DFT results

WTiO4 (100) surface [Pmma, orthorhombic], 7.9 Å film
functional: DFT (PBEsol)
work function Φ: 4.52 eV

cubic BaZrO3 [Pm-3m], In substituting for Ba, 1 in 7
functional: DFT-LDA
remark: doubtful
largest atomic spin magnetic moment: 0.377 Bohr magnetons

Si7C [P-1, triclinic], point defect B_C, 1 in 4
functional: r2SCAN+rVV10
ΔE_sub: -0.69 eV

BiSb5Se2Te7 [Cm]
functional: r2SCAN+D3(BJ)
calculated E_g^dir: 0.329 eV

α-molybdenum trichloride, 2D sheet, 2 layers
functional: DFT-LDA
largest atomic spin magnetic moment: 0.277 Bohr magnetons

moncheite (platinum ditelluride)
functional: PBE+D3(BJ)
a-axis length: 4.050 Å
cell length c: 5.100 Å
measured: a = 4.018, c = 5.212 Å (CdI2 type)

Ni3Sn [P63/mmc], Pb substituting for Sn, 1 in 6
functional: DFT (PBEsol)
DOS within ~0.4 eV of E_F: 0.761 states/eV per atom

TeSe2 [C2, monoclinic]
functional: DFT (PBE)
unit-cell parameter b: 4.270 Å
cell length c: 5.381 Å
theoretical density: 5.358 g/cc
avg. NN distance r_NN: 2.523 Å
average nearest-neighbor distance around Te (CN = 2): 2.636 Å
average nearest-neighbor distance around Se (CN = 2): 2.551 Å

SnSSe [Cm, monoclinic], 2D sheet, 1 layer
functional: PBE+D3
hole effective mass (harmonic mean over directions): 0.429 m0

pyrite-type CdS2 (001) surface, 9.4 Å film
functional: HSE06@PBE
ionization potential (IP): 5.51 eV

CdZnSSe [P3m1, trigonal]
functional: DFT (PBEsol)
a-axis length: 4.018 Å
cell length c: 20.20 Å

Sr2SeS [P4/mmm], (110) surface, 9.3 Å film
functional: DFT (PBE)
specific surface energy: 0.35 J m⁻²

ordered Mg0.5Zn0.5Te [Pmn21, orthorhombic]
functional: DFT (PBE)
V/N: 31.8 A^3/atom

ordered Mg0.75Zn0.25O [P-6m2, hexagonal], neutral point defect Zn_Mg (site 1 of 2), 32-atom cell, from the pure elements
functional: DFT (PBE)
defect formation energy: 2.63 eV

hexagonal germania (0001) surface, 7.7 Å film
functional: DFT-LDA
remark: doubtful: it includes the strain energy of another functional's geometry
specific surface energy: 0.83 J m⁻²

CaHfCu7Hg3 [Pm, monoclinic]
functional: DFT (PBE)
DOS within ~0.4 eV of E_F: 0.474 states/eV per atom